First-principles data

[DFT (PBE)] double perovskite AlCa2NbO6: formation enthalpy = -2.99 eV atom⁻¹
[r2SCAN meta-GGA] Cu2O2Zn (I-42d): formation enthalpy = -0.78 eV atom⁻¹